Relaxed structures from a DFT study of Fe on Mo's site at the 1/2⟨111⟩ 71° mixed dislocation in Mo (Im-3m)

They can include metastable forms and reference structures, such as a clean host or a free molecule. Learned potentials proposed many of the starting structures, and made any amorphous part.

The defect in the dipole's cell (FeMo608, net moment 2.9 μB), relaxed in PBEsol with the first 426 atoms held:
609
Lattice="37.2058 0 -0.4518 1.2365 31.0146 0.4354 0 0 8.1315" pbc="T T T"
Mo 36.503 13.11 -0.17
Mo 32.739 15.192 -0.154
Mo 25.064 1.937 -0.149
Mo 32.927 1.933 -0.083
Mo 28.993 4.07 -0.117
Mo 36.82 4.25 -0.085
Mo 21.181 4.267 -0.144
Mo 25.13 6.333 -0.12
Mo 32.86 6.316 -0.112
Mo 17.371 6.608 -0.111
Mo 28.992 8.49 -0.117
Mo 36.648 8.634 -0.127
Mo 21.357 8.67 -0.1
Mo 32.789 10.741 -0.128
Mo 25.204 10.775 -0.101
Mo 28.992 12.929 -0.115
Mo 21.506 13.174 -0.055
Mo 25.257 15.262 -0.067
Mo 13.905 9.036 0.001
Mo 17.725 11.089 -0.047
Mo 21.602 17.72 0.013
Mo 25.364 19.785 -0.009
Mo 10.41 11.468 0.111
Mo 25.914 24.302 0.098
Mo 22.092 26.64 0.133
Mo 6.924 9.01 0.228
Mo 2.95 15.581 0.2
Mo 26.207 28.594 0.22
Mo 22.271 30.952 0.219
Mo 3.434 6.584 0.337
Mo 3.089 11.046 0.273
Mo 30.236 26.26 0.323
Mo 30.23 30.675 0.32
Mo 3.693 2.279 0.429
Mo 7.634 4.643 0.438
Mo 34.261 28.602 0.422
Mo 38.205 30.953 0.424
Mo 34.562 24.32 0.545
Mo 11.747 2.535 0.604
Mo 19.779 2.158 0.719
Mo 15.888 4.507 0.737
Mo 11.963 6.821 0.708
Mo 35.222 15.301 0.719
Mo 35.098 19.82 0.652
Mo 31.366 21.813 0.748
Mo 27.685 1.873 0.775
Mo 35.569 2.031 0.842
Mo 31.592 4.093 0.797
Mo 23.794 4.17 0.767
Mo 27.705 6.286 0.785
Mo 35.445 6.386 0.794
Mo 19.969 6.503 0.786
Mo 31.546 8.502 0.784
Mo 23.896 8.584 0.795
Mo 16.336 8.886 0.841
Mo 27.727 10.72 0.792
Mo 35.31 10.815 0.764
Mo 20.198 10.967 0.831
Mo 31.505 12.939 0.774
Mo 23.987 13.062 0.827
Mo 27.742 15.172 0.808
Mo 31.481 17.376 0.753
Mo 27.792 19.628 0.838
Mo 20.321 15.509 0.894
Mo 24.059 17.587 0.887
Mo 24.305 22.133 0.948
Mo 9.275 9.206 1.041
Mo 12.848 11.391 0.952
Mo 1.182 26.657 0.961
Mo 5.542 11.198 1.137
Mo 1.664 17.777 1.082
Mo 28.678 24.198 1.081
Mo 24.753 26.512 1.052
Mo 20.862 28.861 1.069
Mo 24.936 30.825 1.146
Mo 6.079 6.699 1.244
Mo 1.978 8.735 1.219
Mo 1.771 13.242 1.159
Mo 28.894 28.484 1.185
Mo 2.253 4.361 1.279
Mo 32.871 30.719 1.268
Mo 2.436 0.066 1.365
Mo 6.379 2.417 1.367
Mo 33.007 26.376 1.351
Mo 36.948 28.74 1.36
Mo 10.405 4.759 1.465
Mo 37.551 19.973 1.516
Mo 37.207 24.435 1.452
Mo 18.37 0.067 1.57
Mo 22.428 2.039 1.639
Mo 14.434 2.425 1.569
Mo 37.691 15.438 1.589
Mo 33.953 17.482 1.607
Mo 33.717 22.009 1.561
Mo 30.302 1.872 1.702
Mo 26.396 4.1 1.68
Mo 34.199 4.157 1.712
Mo 18.549 4.379 1.656
Mo 30.28 6.28 1.691
Mo 22.553 6.41 1.687
Mo 14.726 6.717 1.691
Mo 26.442 8.519 1.693
Mo 34.1 8.553 1.686
Mo 18.83 8.77 1.719
Mo 30.258 10.707 1.687
Mo 22.694 10.862 1.719
Mo 26.483 12.975 1.71
Mo 34.012 13.005 1.66
Mo 30.241 15.144 1.683
Mo 30.231 19.551 1.678
Mo 15.277 11.234 1.798
Mo 19.039 13.299 1.776
Mo 22.786 15.382 1.77
Mo 26.517 17.452 1.752
Mo 22.916 19.93 1.836
Mo 26.736 21.983 1.788
Mo 11.562 9.219 1.891
Mo 23.269 24.411 1.9
Mo 7.973 11.368 1.982
Mo 4.231 13.387 2.03
Mo 27.464 26.366 2.005
Mo 23.527 28.731 1.992
Mo 0.83 6.478 2.149
Mo 4.482 8.855 2.097
Mo 0.609 10.919 2.105
Mo 27.591 30.718 2.084
Mo 1.02 2.149 2.216
Mo 4.919 4.491 2.198
Mo 8.834 6.815 2.218
Mo 31.571 28.487 2.169
Mo 35.532 30.827 2.206
Mo 9.07 2.532 2.331
Mo 31.807 24.203 2.282
Mo 35.722 26.528 2.302
Mo 36.159 22.164 2.403
Mo 17.114 2.289 2.507
Mo 13.177 4.653 2.495
Mo 36.503 13.11 2.54
Mo 36.41 17.632 2.47
Mo 32.668 19.651 2.517
Mo 25.064 1.937 2.562
Mo 32.927 1.933 2.628
Mo 28.993 4.07 2.593
Mo 36.82 4.25 2.625
Mo 21.181 4.267 2.567
Mo 25.13 6.333 2.59
Mo 32.86 6.316 2.599
Mo 17.371 6.608 2.6
Mo 28.992 8.49 2.594
Mo 36.648 8.634 2.584
Mo 21.357 8.67 2.61
Mo 32.789 10.741 2.583
Mo 25.204 10.775 2.61
Mo 28.992 12.929 2.596
Mo 32.739 15.192 2.556
Mo 25.257 15.262 2.644
Mo 28.991 17.365 2.607
Mo 29.079 21.8 2.609
Mo 13.905 9.036 2.712
Mo 17.725 11.089 2.663
Mo 21.506 13.174 2.656
Mo 21.602 17.72 2.723
Mo 25.364 19.785 2.702
Mo 2.414 28.87 2.735
Mo 10.41 11.467 2.822
Mo 25.915 24.302 2.808
Mo 22.092 26.64 2.843
Mo 6.924 9.01 2.939
Mo 2.95 15.581 2.911
Mo 26.207 28.594 2.931
Mo 22.271 30.952 2.93
Mo 3.434 6.584 3.047
Mo 3.089 11.046 2.983
Mo 30.236 26.26 3.034
Mo 30.23 30.675 3.031
Mo 3.693 2.279 3.139
Mo 7.634 4.643 3.148
Mo 34.261 28.602 3.132
Mo 38.205 30.953 3.135
Mo 11.747 2.535 3.315
Mo 34.562 24.32 3.256
Mo 19.779 2.158 3.43
Mo 15.888 4.507 3.448
Mo 11.963 6.821 3.419
Mo 35.222 15.301 3.429
Mo 35.098 19.82 3.363
Mo 27.685 1.873 3.485
Mo 31.592 4.093 3.508
Mo 23.794 4.17 3.477
Mo 27.705 6.286 3.495
Mo 35.445 6.386 3.505
Mo 19.969 6.503 3.497
Mo 31.546 8.502 3.495
Mo 23.896 8.584 3.505
Mo 27.727 10.72 3.502
Mo 35.31 10.815 3.475
Mo 20.198 10.967 3.542
Mo 31.505 12.939 3.485
Mo 23.987 13.062 3.537
Mo 27.742 15.172 3.518
Mo 31.481 17.376 3.464
Mo 27.792 19.628 3.548
Mo 31.366 21.813 3.458
Mo 35.569 2.031 3.553
Mo 16.336 8.886 3.552
Mo 20.321 15.509 3.605
Mo 24.059 17.587 3.598
Mo 12.848 11.391 3.662
Mo 24.305 22.133 3.658
Mo 1.182 26.657 3.671
Mo 9.274 9.205 3.752
Mo 5.542 11.198 3.848
Mo 1.664 17.777 3.792
Mo 28.677 24.197 3.791
Mo 24.753 26.512 3.762
Mo 20.862 28.861 3.78
Mo 1.978 8.735 3.929
Mo 1.771 13.242 3.869
Mo 28.894 28.484 3.895
Mo 24.936 30.825 3.857
Mo 2.253 4.361 3.99
Mo 6.079 6.699 3.954
Mo 32.871 30.719 3.978
Mo 2.436 0.066 4.075
Mo 6.379 2.417 4.078
Mo 33.007 26.376 4.062
Mo 36.948 28.74 4.071
Mo 10.405 4.759 4.176
Mo 37.551 19.973 4.227
Mo 37.207 24.435 4.163
Mo 18.37 0.067 4.28
Mo 22.428 2.039 4.349
Mo 14.434 2.425 4.279
Mo 37.691 15.438 4.299
Mo 33.953 17.482 4.318
Mo 33.717 22.009 4.271
Mo 30.302 1.872 4.413
Mo 26.396 4.1 4.39
Mo 34.199 4.157 4.423
Mo 18.549 4.379 4.367
Mo 30.28 6.28 4.402
Mo 22.553 6.41 4.398
Mo 14.726 6.717 4.402
Mo 26.442 8.519 4.404
Mo 34.1 8.553 4.396
Mo 18.83 8.77 4.429
Mo 30.258 10.707 4.397
Mo 22.694 10.862 4.429
Mo 26.483 12.975 4.42
Mo 34.012 13.005 4.37
Mo 30.241 15.144 4.393
Mo 30.231 19.551 4.388
Mo 15.277 11.234 4.509
Mo 19.039 13.299 4.487
Mo 22.786 15.382 4.48
Mo 26.517 17.452 4.462
Mo 22.916 19.93 4.547
Mo 26.736 21.983 4.498
Mo 11.562 9.219 4.602
Mo 23.269 24.411 4.61
Mo 7.973 11.368 4.693
Mo 4.231 13.387 4.741
Mo 27.464 26.366 4.715
Mo 23.527 28.731 4.703
Mo 4.482 8.855 4.808
Mo 0.609 10.919 4.816
Mo 27.591 30.718 4.794
Mo 1.02 2.149 4.926
Mo 4.919 4.491 4.909
Mo 0.83 6.478 4.86
Mo 8.834 6.815 4.928
Mo 31.571 28.487 4.879
Mo 35.532 30.827 4.917
Mo 9.07 2.532 5.041
Mo 31.806 24.204 4.992
Mo 35.722 26.528 5.012
Mo 36.159 22.164 5.113
Mo 17.114 2.289 5.218
Mo 13.177 4.653 5.205
Mo 36.41 17.632 5.18
Mo 32.668 19.651 5.228
Mo 25.064 1.937 5.272
Mo 32.927 1.933 5.338
Mo 28.993 4.07 5.304
Mo 36.82 4.25 5.336
Mo 21.181 4.267 5.277
Mo 25.13 6.333 5.301
Mo 32.86 6.316 5.309
Mo 17.371 6.608 5.31
Mo 28.992 8.49 5.304
Mo 36.648 8.634 5.294
Mo 21.357 8.67 5.321
Mo 32.788 10.741 5.293
Mo 25.204 10.775 5.32
Mo 28.992 12.929 5.307
Mo 36.503 13.11 5.251
Mo 32.739 15.192 5.267
Mo 28.991 17.365 5.318
Mo 29.079 21.8 5.319
Mo 13.905 9.036 5.422
Mo 17.725 11.089 5.374
Mo 21.506 13.174 5.366
Mo 25.257 15.262 5.354
Mo 21.602 17.721 5.434
Mo 25.364 19.785 5.412
Mo 2.414 28.87 5.445
Mo 10.41 11.467 5.532
Mo 25.914 24.302 5.519
Mo 6.924 9.01 5.649
Mo 2.95 15.581 5.621
Mo 22.092 26.64 5.554
Mo 26.207 28.594 5.641
Mo 22.271 30.952 5.64
Mo 3.089 11.046 5.694
Mo 30.235 26.26 5.744
Mo 30.23 30.675 5.741
Mo 3.693 2.279 5.85
Mo 3.434 6.584 5.758
Mo 34.261 28.602 5.843
Mo 38.205 30.953 5.845
Mo 7.634 4.642 5.859
Mo 11.747 2.535 6.025
Mo 34.561 24.32 5.966
Mo 19.779 2.158 6.14
Mo 11.963 6.821 6.129
Mo 35.222 15.301 6.14
Mo 35.098 19.82 6.073
Mo 27.685 1.873 6.196
Mo 31.592 4.093 6.218
Mo 23.794 4.17 6.188
Mo 15.888 4.507 6.158
Mo 27.705 6.286 6.206
Mo 35.445 6.386 6.215
Mo 19.969 6.503 6.207
Mo 31.546 8.502 6.205
Mo 23.896 8.584 6.216
Mo 27.727 10.72 6.213
Mo 35.31 10.815 6.185
Mo 31.505 12.939 6.195
Mo 23.987 13.062 6.248
Mo 27.742 15.172 6.229
Mo 31.481 17.376 6.174
Mo 31.366 21.813 6.169
Mo 35.569 2.031 6.263
Mo 16.336 8.886 6.262
Mo 20.198 10.967 6.252
Mo 20.321 15.509 6.315
Mo 24.059 17.587 6.308
Mo 27.792 19.628 6.259
Mo 12.848 11.39 6.373
Mo 24.305 22.133 6.369
Mo 1.182 26.657 6.382
Mo 9.274 9.206 6.463
Mo 1.664 17.777 6.503
Mo 28.677 24.197 6.502
Mo 24.753 26.512 6.473
Mo 20.862 28.861 6.49
Mo 1.978 8.735 6.64
Mo 5.542 11.198 6.558
Mo 1.771 13.242 6.58
Mo 28.894 28.484 6.606
Mo 24.936 30.826 6.567
Mo 2.253 4.361 6.7
Mo 6.079 6.699 6.665
Mo 32.871 30.719 6.689
Mo 2.436 0.066 6.786
Mo 6.379 2.417 6.789
Mo 33.007 26.376 6.772
Mo 36.948 28.74 6.781
Mo 10.405 4.758 6.887
Mo 37.551 19.973 6.937
Mo 37.207 24.435 6.873
Mo 18.37 0.067 6.991
Mo 14.434 2.425 6.99
Mo 37.691 15.438 7.009
Mo 33.953 17.482 7.028
Mo 33.717 22.009 6.981
Mo 30.302 1.872 7.124
Mo 22.428 2.039 7.06
Mo 26.396 4.1 7.101
Mo 34.199 4.157 7.134
Mo 18.549 4.379 7.078
Mo 30.28 6.28 7.113
Mo 22.553 6.41 7.109
Mo 14.726 6.717 7.113
Mo 26.442 8.519 7.115
Mo 34.1 8.553 7.107
Mo 18.83 8.77 7.14
Mo 30.258 10.707 7.108
Mo 22.694 10.862 7.14
Mo 26.483 12.975 7.131
Mo 34.012 13.005 7.081
Mo 30.241 15.144 7.104
Mo 30.231 19.551 7.098
Mo 15.277 11.234 7.22
Mo 19.039 13.299 7.198
Mo 22.786 15.382 7.191
Mo 26.517 17.452 7.172
Mo 26.736 21.983 7.208
Mo 11.562 9.219 7.313
Mo 22.916 19.93 7.257
Mo 23.269 24.411 7.32
Mo 7.973 11.368 7.404
Mo 27.464 26.366 7.425
Mo 23.527 28.731 7.413
Mo 4.482 8.855 7.519
Mo 0.609 10.919 7.527
Mo 4.231 13.387 7.452
Mo 27.591 30.718 7.504
Mo 1.02 2.149 7.637
Mo 4.919 4.491 7.62
Mo 0.83 6.478 7.571
Mo 8.834 6.815 7.639
Mo 31.571 28.487 7.589
Mo 35.532 30.827 7.627
Mo 31.807 24.204 7.702
Mo 35.722 26.528 7.722
Mo 9.07 2.532 7.752
Mo 36.159 22.164 7.823
Mo 17.114 2.289 7.929
Mo 13.177 4.653 7.916
Mo 36.41 17.632 7.89
Mo 32.668 19.651 7.938
Mo 28.991 17.365 8.028
Mo 29.078 21.8 8.029
Mo 2.414 28.87 8.156
Mo 14.124 13.568 0.037
Mo 17.854 15.638 0.018
Mo 10.4 15.879 0.106
Mo 21.809 22.249 0.071
Mo 6.689 13.538 0.183
Mo 7.771 0.298 0.522
Mo 15.705 0.193 0.642
Mo 16.581 13.433 0.902
Mo 5.074 28.986 0.947
Mo 9.161 13.645 1.036
Mo 12.898 15.851 0.981
Mo 16.651 17.96 0.962
Mo 9.14 18.086 1.015
Mo 20.441 20.052 0.958
Mo 5.336 20.206 1.024
Mo 12.909 20.307 1.001
Mo 1.458 22.284 1.022
Mo 16.738 22.435 0.994
Mo 9.103 22.517 1.006
Mo 20.67 24.515 1.003
Mo 5.201 24.631 0.994
Mo 12.93 24.724 1.005
Mo 16.843 26.846 1.021
Mo 9.053 26.92 0.992
Mo 12.955 29.14 1.013
Mo 5.42 15.719 1.071
Mo 10.411 0.341 1.469
Mo 19.134 17.846 1.843
Mo 11.65 13.656 1.893
Mo 7.904 15.829 1.944
Mo 15.383 15.759 1.855
Mo 11.65 18.098 1.904
Mo 15.43 20.247 1.89
Mo 7.86 20.282 1.917
Mo 19.281 22.349 1.89
Mo 3.997 22.384 1.914
Fe 11.649 22.526 1.905
Mo 7.788 24.698 1.9
Mo 15.504 24.682 1.909
Mo 3.823 26.768 1.874
Mo 19.458 26.751 1.932
Mo 11.648 26.939 1.906
Mo 7.717 29.083 1.873
Mo 15.575 29.079 1.936
Mo 4.14 17.91 1.959
Mo 5.11 0.191 2.294
Mo 13.049 0.299 2.415
Mo 14.123 13.569 2.748
Mo 17.855 15.638 2.729
Mo 10.401 15.879 2.817
Mo 6.633 18.017 2.84
Mo 14.155 18.049 2.79
Mo 2.828 20.101 2.846
Mo 17.943 20.159 2.781
Mo 10.388 20.32 2.81
Mo 21.81 22.249 2.781
Mo 6.548 22.465 2.814
Mo 14.191 22.5 2.804
Mo 2.607 24.54 2.801
Mo 18.083 24.608 2.812
Mo 10.366 24.73 2.805
Mo 6.446 26.858 2.787
Mo 14.241 26.912 2.819
Mo 10.341 29.141 2.797
Mo 6.689 13.537 2.893
Mo 18.211 28.978 2.859
Mo 7.77 0.299 3.232
Mo 15.704 0.192 3.353
Mo 16.581 13.434 3.612
Mo 9.16 13.644 3.747
Mo 12.898 15.851 3.691
Mo 16.651 17.959 3.673
Mo 9.137 18.081 3.727
Mo 20.442 20.052 3.669
Mo 5.336 20.206 3.735
Mo 12.899 20.326 3.692
Mo 1.459 22.284 3.732
Mo 16.743 22.435 3.706
Mo 9.127 22.516 3.697
Mo 20.67 24.515 3.714
Mo 5.201 24.631 3.705
Mo 12.919 24.703 3.696
Mo 16.843 26.846 3.732
Mo 9.051 26.924 3.704
Mo 5.073 28.986 3.657
Mo 12.955 29.14 3.723
Mo 5.42 15.719 3.781
Mo 10.411 0.341 4.179
Mo 11.65 13.656 4.603
Mo 15.383 15.76 4.566
Mo 19.133 17.847 4.554
Mo 11.65 18.097 4.613
Mo 15.432 20.247 4.6
Mo 7.858 20.28 4.627
Mo 19.28 22.349 4.601
Mo 3.997 22.384 4.625
Mo 11.648 22.528 4.61
Mo 7.786 24.699 4.61
Mo 15.506 24.682 4.619
Mo 3.824 26.768 4.584
Mo 19.458 26.751 4.643
Mo 11.648 26.942 4.616
Mo 7.717 29.083 4.583
Mo 15.575 29.078 4.647
Mo 7.904 15.829 4.655
Mo 4.14 17.909 4.67
Mo 5.11 0.19 5.004
Mo 13.049 0.3 5.125
Mo 17.855 15.638 5.439
Mo 14.123 13.568 5.458
Mo 10.4 15.879 5.528
Mo 14.152 18.055 5.497
Mo 17.945 20.159 5.491
Mo 10.387 20.317 5.522
Mo 21.809 22.249 5.492
Mo 6.555 22.465 5.52
Mo 14.193 22.499 5.516
Mo 2.606 24.541 5.512
Mo 18.084 24.608 5.523
Mo 10.364 24.733 5.518
Mo 6.445 26.86 5.497
Mo 14.237 26.907 5.525
Mo 10.34 29.142 5.507
Mo 6.689 13.538 5.604
Mo 6.633 18.017 5.551
Mo 2.828 20.1 5.556
Mo 18.212 28.979 5.569
Mo 7.771 0.299 5.943
Mo 15.704 0.192 6.063
Mo 16.581 13.434 6.323
Mo 12.899 15.85 6.402
Mo 16.651 17.959 6.383
Mo 9.143 18.091 6.44
Mo 20.442 20.052 6.38
Mo 5.335 20.206 6.445
Mo 12.911 20.304 6.42
Mo 1.459 22.284 6.443
Mo 16.732 22.435 6.42
Mo 9.102 22.516 6.427
Mo 20.67 24.515 6.424
Mo 5.2 24.631 6.415
Mo 12.932 24.726 6.426
Mo 16.843 26.847 6.443
Mo 9.057 26.914 6.417
Mo 5.073 28.986 6.368
Mo 12.955 29.141 6.434
Mo 9.161 13.644 6.458
Mo 5.42 15.719 6.492
Mo 10.411 0.341 6.89
Mo 11.65 13.656 7.314
Mo 15.383 15.759 7.275
Mo 19.133 17.846 7.264
Mo 11.65 18.097 7.325
Mo 15.432 20.246 7.312
Mo 7.858 20.281 7.338
Mo 19.28 22.349 7.311
Mo 3.997 22.384 7.335
Mo 11.649 22.529 7.334
Mo 7.786 24.699 7.322
Mo 15.505 24.682 7.331
Mo 3.823 26.768 7.295
Mo 11.648 26.942 7.327
Mo 7.717 29.083 7.293
Mo 7.904 15.829 7.365
Mo 4.14 17.91 7.38
Mo 19.457 26.751 7.353
Mo 15.575 29.079 7.357
Mo 5.11 0.191 7.715
Mo 13.05 0.3 7.836
Mo 14.158 18.045 8.21
Mo 17.944 20.159 8.202
Mo 6.543 22.465 8.233
Mo 14.167 22.5 8.245
Mo 2.606 24.54 8.223
Mo 18.084 24.608 8.233
Mo 10.377 24.71 8.247
Mo 6.446 26.859 8.208
Mo 14.243 26.917 8.238
Mo 10.34 29.142 8.218
Mo 6.633 18.017 8.261
Mo 2.827 20.101 8.267
Mo 10.399 20.34 8.251
Mo 18.212 28.979 8.28
